First-principles data

compound & symmetry & case & theory & remark & surface energy σ [J/m^2] \\
\hline
SrInSn₄ & Immm & (010)-oriented surface, film thickness 14.0 Å & DFT (r2SCAN) & doubtful: it includes the strain energy of another functional's geometry & 0.6 \\
HfZrCN & I-4m2 & (100)-oriented surface, film thickness 9.2 Å & DFT (LDA) & doubtful: it includes the strain energy of another functional's geometry & 2.0 \\
CuFe₂S₃ & Pnma & (010)-oriented surface, film thickness 9.6 Å & DFT (r2SCAN) & - & 0.7 \\
CsLaTe₂ & R3m & (11-20)-oriented surface, film thickness 11.7 Å & SevenNet-0 (machine-learned potential) & - & 0.4 \\
α-silver metavanadate & - & (001)-oriented surface, film thickness 10.6 Å & rMS-RPBEl & doubtful: it includes the strain energy of another functional's geometry & 0.2 \\
SrAgBi & P63mc & (11-20) surface, 9.8 Å film & MACE-MPA-0 (machine-learned potential) & - & 0.5 \\
Pd₆Ag₂B & Fm-3m & (111)-oriented surface, film thickness 9.3 Å & DFT (PBEsol) & - & 1.4 \\
Ca2Ir2Al3 & C2/m & (100) surface, 9.4 Å film & DFT (r2SCAN) & - & 1.4 \\